PBEsol on HSE06 geometries run on wurtzite gallium(III) nitride, Rh-for-Ga substitution, charge -1, spin 3/2, about C3v symmetry, nucleus: Ga with 4 N at 1.95 to 1.97 Å, 5.16 Å from the atom with the most spin finished: e²qQ/h for ⁶⁹Ga = 6.45 MHz, integrated spin magnetization in the atom's Voronoi volume = 0.002 electrons